DFT results

When the aqueous cleavage of the Si-O bond of Si(OH)$_3$-OSi(CH$_3$)$_3$ (a cluster model of a silylated oxide or low-k film) by H$_3$PO$_4$ (associative pathway, 3 additional explicit waters, etchant concentration 1 mol/L) is calculated with ωB97M-V/SMD//B3LYP-D4 (remark: this method missed its lab check), the Gibbs free energy change at 25 °C from the separated reactants to transition state 4 (H-transfer step) is 78.4 kJ/mol, the ΔG(INT4) vs. separated reactants (adduct, 25 °C) is 73.8 kJ/mol and the relative Gibbs energy of the post-reaction complex (25 °C, separated reactants as zero) is 27.3 kJ/mol.